First-principles data

| compound | space group | theory | density of states within about 0.4 eV of the Fermi level [states/eV per atom] |
|---|---|---|---|
| Ag6Al | C2/m | HSE12s | 0.235 |